DFT results

1. ScNi2Ge3 (scandium nickel germanide) in I4/mmm: r²SCAN bulk modulus 93 GPa